Simulation summary

PBEsol predicts that Au3Cu in Pmmn has a bulk modulus K of 172 GPa.
r2SCAN predicts that the Sr-Co-Ga compound SrCo₂Ga₅ in No. 71 has a θD from the mean sound velocity of 323.7 K.